r²SCAN+rVV10 run on Sr3CaBr6Cl2 (C2/m, #12) finished: energy above hull (E_hull) = 76 meV/atom, cohesive energy = 4.09 eV/atom, density ρ = 3.43 g/cm3